Simulation summary

According to GGA-PBEsol, Li3ScB2O6 (space group No. 2) has an electronic permittivity of 3.23, a lowest optical vibration at Γ of 71 cm⁻¹ and a highest vibration at Γ, with the longitudinal shift of 1381 cm⁻¹.
According to r²SCAN, LiSbP2Se6 (space group No. 163) has an electronic permittivity of 7.76, a lowest optical vibration at Γ of 15 cm⁻¹ and a highest vibration at Γ, with the longitudinal shift of 480 cm⁻¹.
According to GGA-PBEsol, Zr4Ca3SrO12 (space group No. 105) has an electronic permittivity of 4.66, a lowest optical vibration at Γ of -14 cm⁻¹ and a highest vibration at Γ, with the longitudinal shift of 773 cm⁻¹.
According to r²SCAN, K2ScTcO6 (space group Fm-3m) has an electronic permittivity of 6.11, a lowest optical vibration of 143 cm⁻¹, a highest vibration at Γ, with the longitudinal shift of 847 cm⁻¹, a largest principal refractive index of 2.47 and a largest principal Born charge of Sc of 6.54 e.
According to r²SCAN, BeLi2H4 (space group No. 82) has an electronic permittivity of 2.84, a lowest optical vibration at Γ of 279 cm⁻¹, a highest vibration at Γ, with the longitudinal shift of 1739 cm⁻¹ and a mean frequency of the polar vibrations of 458 cm⁻¹.
At the r²SCAN level, NaAgBr2 (space group P4/mmm) shows an electronic permittivity of 3.95, a lowest optical vibration of 40 cm⁻¹, a highest vibration at Γ, with the longitudinal shift of 193 cm⁻¹ and a frequency of Ag in step with its own copies of 57 cm⁻¹.
At the r²SCAN level, Zr5Ba5Ge2S19 (space group No. 4) shows an electronic permittivity of 7.81.
At the r²SCAN level, Sc2O2Se (space group No. 194) shows an electronic permittivity of 6.43, a lowest optical vibration at Γ of 99 cm⁻¹ and a highest vibration at Γ, with the longitudinal shift of 629 cm⁻¹.
At the r²SCAN level, InI (space group No. 63) shows an electronic permittivity of 8.20, a lowest optical vibration at Γ of 18 cm⁻¹, a highest vibration at Γ, with the longitudinal shift of 108 cm⁻¹ and a mean frequency of the polar vibrations of 37 cm⁻¹. Experimentally, InI (Cmcm) has an electronic permittivity of 7.7.
According to r²SCAN, Sr3TiNb2O10 (space group Cmcm) has an electronic permittivity of 4.91, a lowest optical vibration of -91 cm⁻¹ and a highest vibration at Γ, with the longitudinal shift of 846 cm⁻¹.
At the r²SCAN level, PbMg2P2 (space group No. 164) shows an electronic permittivity of 12.94.
According to r²SCAN, Zr(SCN)2S (space group C2/m) has an electronic permittivity of 4.74.